Calculated properties

crystal; space group; system; theory; remark; result
Sc10Ge3Te3; P31m, No. 157; As_{Ge}, 1 out of 9; DFT (PBEsol); -; substitution energy -0.63 eV
inverse Heusler Mn2CoGa; F-43m, No. 216; Ag_{Mn} (next to 4 Co and 4 Mn), 1 out of 16; DFT (PBEsol); doubtful; "unit-cell edge length a 5.708 Å; average distance from the dopant site to its 8 nearest neighbors 2.541 Å; change in average atomic volume 2.353 %"
ZrGa2Al3; -; (001)-oriented film, ~12 Å thick, indexed on the ordered crystal's axes; HISS; -; DOS near E_F (about ±0.2 eV) 0.254 states/eV per atom
GdH2O2Cl; P21/m, No. 11; -; LDA+U; -; largest atomic spin magnetic moment 6.865 μ_B